Calculated properties

When NbWS$_4$ (P-6m2) is calculated with r²SCAN, the density of electronic states g(E) within roughly 0.2 eV on either side of the Fermi level is 0.407 states/eV per atom.

When L12 NbRu$_3$ (Pm-3m) (-2.4% biaxial strain parallel to (001)) is calculated with GGA-PBEsol, the density of electronic states g(E) within roughly 0.2 eV on either side of the Fermi level is 1.086 states/eV per atom, the mean magnitude of the group velocity on the Fermi surface is 4.855 10⁵ m/s, the energy relative to the unstrained structure is 22.07 meV/atom and the average in-plane stress (σ$_{xx}$ + σ$_{yy}$)/2 (tensile > 0) is -10.42 GPa.